crystal & system & method & remark & common logarithm of an upper bound on the high-pressure-limit rate constant in s⁻¹ at 200 °C & common logarithm of an upper bound on the high-pressure-limit rate constant in s⁻¹ at 300 °C & common logarithm of an upper bound on the high-pressure-limit rate constant in s⁻¹ at 400 °C \\
\hline
gas-phase reaction [BH2I]2 → 2 BH2I & - & a collision-limit estimate on CCSD(T)//PBE0-D3(BJ) & not checked against measurements & 7.3 & 9.2 & 10.6 \\
gas-phase reaction SiF3(O2CH) → SiF3 + O2CH & - & a collision-limit estimate on ωB97M(2)//PBE0-D3(BJ) & not checked against measurements & -38.9 & -28.8 & -21.7 \\
the gas-phase reaction IrCp(C2H4)(CO) → IrCp(C2H4) + CO & - & a collision-limit estimate on CCSD(T)//PBE0-D3(BJ) & not checked against measurements & -8.9 & -4.2 & -0.9 \\
the gas-phase reaction Cr(C6H6)2 → Cr(C6H6) + C6H6 & - & a collision-limit estimate on ωB97M(2)//PBE0-D3(BJ) & not checked against measurements; far from the other functionals & -22.5 & -14.8 & -9.4 \\
gas-phase reaction GaCl2(OSiH3) → GaCl2 + OSiH3 & - & a collision-limit estimate on PBE0-D3(BJ) & not checked against measurements & -26.5 & -18.6 & -13.0 \\
gas-phase reaction AlCl3(thf) → AlCl3 + THF & thf: tetrahydrofuran & a collision-limit estimate on CCSD(T)//PBE0-D3(BJ) & not checked against measurements & 1.3 & 4.2 & 6.3 \\
gas-phase reaction PbH → Pb + H & - & a collision-limit estimate on CCSD(T)//PBE0-D3(BJ) & not checked against measurements; spin-orbit coupling is treated only roughly & -5.5 & -2.0 & 0.4 \\
the gas-phase reaction GaF3(CO) → GaF3 + CO & - & a collision-limit estimate on PBE0-D3(BJ) & not checked against measurements & 11.2 & 12.1 & 12.8 \\